First-principles data

Sc<sub>2</sub>InAlN<sub>4</sub> (space group Pmmm), at 5 GPa by DFT (PBEsol) → electron effective mass 0.26 m_0
CsRbSnCl6 (space group F-43m) by DFT (PBE) → electron effective mass 0.63 m_0
SnSe, sheet by r2SCAN meta-GGA (remark: doubtful: it relaxed to a cell whose proportions differ from the given one's by over 8%) → electron effective mass 0.20 m_0
La<sub>2</sub>FeAlO<sub>6</sub> (space group R-3) by DFT (PBE) (remark: doubtful) → electron effective mass 1.89 m_0